DFT results

r2SCAN+rVV10 predicts that NaPaBr4 (space group C2/m) has an electron mass (at 10° from c) of 5.8 m_e, an electron mass (along b) of 9.8 m_e and an electron mass (at 10° from the normal to the bc plane) of 16 m_e.
r2SCAN predicts that triclinic Cs2Hg2F7 (space group P-1) has an other spins edge below the valence band top of 0.11 eV and an other spins edge above the conduction band bottom of 2.94 eV.
r2SCAN gives tetragonal WFeNi2 (space group I4/mmm) a volume of 12 Å³/atom.
r2SCAN gives monoclinic BaIrSn (space group P2_1/c) an electrons per atom (filled shells, Sn 5p) of 3.1 and a band centre from the Fermi level (filled shells, Sn 5p) of -2.43 eV.